Q: What does HSEsol give for the (11-20) surface of InAl2Sb3 in P3m1 (8.8 Å film)?
A: The electron affinity (EA) is 3.98 eV.

Task: estimate the DFT-LDA result for PtNi₃ in Cmmm (remark: doubtful).
Answer: magnetic moment 0.56 Bohr magnetons per atom
Experiment gives Ni0.75Pt0.25 (alloy) a saturation moment per atom of 0.44 μB.

Task: estimate the PBEsol0 result for a neutral Ge-on-As antisite in Ge2As2Te5 in P-3m1 (36-atom cell).
Answer: computed largest gap near EF 0.379 eV and computed electronic gap between occupied and empty levels 0.000 eV

Task: estimate the DFT (PBE) result for NaPb2LaTi4O12 in P-42m.
Answer: highest zone-center phonon frequency of the computed cell 781.4 cm⁻¹ and directionally averaged hole effective mass (harmonic mean) 1.171 mₑ

Q: What does revPBE give for a two-dimensional (2D) nanosheet of Ta₃MoS₈ (remark: doubtful: it includes the strain energy of another functional's geometry)?
A: The ΔEf is -0.94 eV atom⁻¹.

Q: What does DFT (PBEsol) give for WMoN₂ in Imm2?
A: The DOS near EF (about ±0.2 eV) is 0.517 states/eV per atom and the avg. Fermi velocity vF is 5.945 10⁵ m/s.

Task: estimate the PBE0@PBE result for the GaTaC₂(112̄0) surface in R3m (d_slab = 8.6 Å).
Answer: E_vac − E_VBM 5.04 eV

Q: What does MACE-MPA-0 (machine-learned potential) give for Cl substituting for Se in a sheet of WSeTe (1 in 12)?
A: The substitution energy E_sub is 0.28 eV.

Task: estimate the PBE+D3(BJ) result for a two-dimensional (2D) nanosheet of LaCI in C2/m (2-layer-thick film).
Answer: mean nearest-neighbor separation 2.359 Å, vertical distance between the top and bottom atoms 18.07 Å and avg. interlayer spacing 10.70 Å

Task: estimate the r²SCAN+D3(BJ) result for the P_Se defect (site 6 of 6) in SnPt₃S₂Se₆ in P3m1 (1 of 24 replaced).
Answer: substitution energy E_sub 0.55 eV

Task: estimate the r²SCAN+D3(BJ) result for NaCl-type scandium monocarbide.
Answer: bulk elastic modulus 165 GPa

Q: What does DFT (r2SCAN) give for RbAuI3 in C2/m?
A: The ΔEf is -0.93 eV atom⁻¹.

Task: estimate the SevenNet-l3i5 (machine-learned potential) result for HfW₅N₆ in P3̄1m.
Answer: cell volume per atom 10.5 Å3/atom

Task: estimate the optB88-vdW result for the Ti₅NbN₆(100) surface in C2/m (d_slab = 4.5 Å).
Answer: workfunction 3.57 eV

Q: What does PET-OMAD-S (machine-learned potential) give for the TaNbN₂(112̄0) surface in P6̄m2 (d_slab = 7.3 Å)?
A: The E_surf is 2.95 J m-2.

Task: estimate the DFT (PBE) result for ZnSnAs2 in P3m1.
Answer: lattice parameter a 4.196 Å and lattice constant c 6.909 Å

Q: What does DFT (r2SCAN) give for the (11-20) surface of CdZnTe2 in P3m1 (11.0 Å film)?
A: The E_vac − E_VBM is 5.54 eV.

Task: estimate the DFT (r2SCAN) result for the GaAl₄Sb₅(100) surface in Imm2 (d_slab = 6.5 Å).
Answer: E_vac − E_VBM 5.08 eV

Task: estimate the MEAM (force field) result for the (110) surface of Co in Fm-3m (5.0 Å film).
Answer: E_surf 2.07 J m-2
In the lab, Co (Fm-3m) shows a mean surface energy of 2.282 J/m² (high temperature, near melting point).

Task: estimate the PBE+D3 result for a (101̄1) surface slab of Li₃Al₂ (approximately 11 Å thick, {411} in cubic notation).
Answer: DOS near EF (about ±0.2 eV) 0.303 states/eV per atom

Task: estimate the DFT (PBEsol) result for the In₂Hf₂O₇(010) surface in C2/m (d_slab = 4.5 Å).
Answer: mean nearest-neighbor separation 1.979 Å, height difference between the highest and lowest nuclei in the film 3.334 Å and shortest interatomic distance d_min 1.943 Å

Task: estimate the DFT (PBE) result for the Va_Se× defect (site 5 of 6) in HfTaSe₃Te in Pm (24 atoms per supercell).
Answer: DOS near EF (about ±0.4 eV) 0.412 states/eV per atom

Q: What does DFT-LDA give for Sc₃InAl₂Sb₆ in P4mm?
A: The DOS near EF (about ±0.4 eV) is 0.438 states/eV per atom.

Q: What does PBEsol+D3(BJ) give for CuAu-I GaAlAs₂?
A: The computed bandgap is 0.83 eV.